monoclinic Rh-Sn compound Rh3Sn4 (C2/m, no. 12) | the Boltzmann equation for a metal (r2SCAN, scaled by Ziman's formula, with PBEsol's spin-orbit correction) | electrical resistivity due to phonon scattering at 77 K in the Ziman approximation, using r2SCAN with any correction for spin-orbit interaction: 5.36 micro-ohm cm
Sc3SbTe2 (Immm) | the Boltzmann equation for a metal (r2SCAN, scaled by Ziman's formula, with PBEsol's spin-orbit correction) | electrical resistivity due to phonon scattering at 77 K in the Ziman approximation, using r2SCAN with any correction for spin-orbit interaction: 5.53 micro-ohm cm
tetragonal Nb5Sb4 (niobium antimonide) (I4/m, no. 87) | the Boltzmann equation for a metal (r2SCAN, scaled by Ziman's formula, with PBEsol's spin-orbit correction) | electrical resistivity due to phonon scattering at 77 K in the Ziman approximation, using r2SCAN with any correction for spin-orbit interaction: 9.10 micro-ohm cm
trigonal Sn4SbTe7 (P-3m1, no. 164) | the Boltzmann equation for a metal (r2SCAN, scaled by Ziman's formula, with PBEsol's spin-orbit correction) | electrical resistivity due to phonon scattering at 77 K in the Ziman approximation, using r2SCAN with any correction for spin-orbit interaction: 36.79 micro-ohm cm